Task: estimate the r2SCAN meta-GGA result for TiTcO4 (titanium technetium oxide) [P-42_1m, tetragonal].
Answer: modulus of rigidity (G) 104 GPa and E-modulus 272 GPa

Q: What does r2SCAN+rVV10 give for TiSn3O5 (titanium tin oxide) [C2/c, monoclinic]?
A: The formation energy from the elements is -2.0 eV/atom.

Q: What does r2SCAN meta-GGA give for Th2NiC2 (thorium nickel carbide) [I4/mmm, tetragonal]?
A: The volume is 17 Å³/atom.

Q: What does r2SCAN meta-GGA give for manganese gallium nitride [Cmcm, orthorhombic]?
A: The modulus of rigidity (G) is 74 GPa and the E-modulus is 181 GPa.

Q: What does r2SCAN meta-GGA give for magnesium aluminate [I-42m, tetragonal]?
A: The formation energy from the elements is -3.1 eV/atom.
When MgAl2O4 (spinel, Fd-3m) is measured, the formation enthalpy is -2307.8 kJ/mol.

Q: What does r2SCAN meta-GGA give for Al3NbO6 (aluminum niobium oxide) [R-3, rhombohedral]?
A: The modulus of rigidity (G) is 143 GPa and the E-modulus is 360 GPa.

Task: estimate the r2SCAN+rVV10 result for CoGeMoSe6 [P1, triclinic].
Answer: calculated density 5.64 g/cm^3, formation energy with respect to competing phases 66 meV atom⁻¹, E_coh 3.88 eV/atom and electronic DOS g(EF) 0.21 per eV per atom

Task: estimate the r2SCAN+rVV10 result for MgSnSb2 (magnesium tin antimonide) [R3m, rhombohedral].
Answer: net magnetic moment μ 0.0 μ_B/atom